{"formula": "transition state in the aqueous cleavage of the Ge-H bond of Ge(GeH3)2(OH)-H (a cluster model of germanium) by HF", "case": "3 further explicit waters, etchant at 1 mol/L, direct path with no adduct; at this point: Ge-F forms, Ge-H breaks and H transfer", "xc": "ωB97M-V/SMD//B3LYP-D4", "Ge(central)–H(leaving) Wiberg index": 0.42, "q_IAO(central Ge) [e]": 0.81, "IAO-derived partial atomic charge on the H being displaced [e]": -0.28, "Wiberg bond order of the Ge–F bond being formed": 0.41}
{"formula": "elemental silicon", "sg": "Fd-3m", "case": "Si interstitial at the 30° Shockley partial dislocation, Burgers vector 1/6⟨112⟩, line along ⟨110⟩, glide plane (111), core structure: glide set, with its core atoms paired along the line, one defect per 15.4 Å of line", "xc": "r2SCAN meta-GGA", "remark": "not checked against measurements", "Fermi level above the bulk VBM at which the defect in the bulk changes between charge states +2 and +1 [eV]": 0.42, "Fermi level above the bulk VBM at which the defect in the bulk changes between charge states +1 and 0 [eV]": 0.47}
{"formula": "amorphous indium zinc oxide with an atomic In:Zn ratio of 1:2", "case": "O atom (neighbours In at 2.09 Å (which has 5 O), In at 2.10 Å (6 O), Zn at 2.15 Å (5 O), Zn at 2.15 Å (4 O); 2.5 Å from the defect) at interstitial H (charge -1; as H on metal; nearest metals Zn at 1.7 Å, Zn at 1.7 Å, Zn at 1.8 Å, Zn at 2.8 Å and In at 3.2 Å)", "xc": "r2SCAN ΔSCF", "remark": "not checked against measurements; a learned potential made the glass; it may ionize in a larger cell; usually not the lowest form at this charge; without the cell's charged background, about 0.2 eV higher per unit of positive charge", "core-electron binding energy shift ΔCEBE of O 1s from the O mean in the defect-free film [eV]": -0.49}
{"formula": "(N2)_i in amorphous In–Ga–Zn–O (In:Ga:Zn = 3:1:2)", "case": "EF = E_CBM, with respect to N2(g), site bordering a void, geometry at charge 0: N2 molecule, both N atoms without metal bonds", "xc": "HISS", "remark": "a learned potential made the glass; not checked against measurements; without dispersion; one site in one model", "E_form, charge state 0 [eV]": 0.77}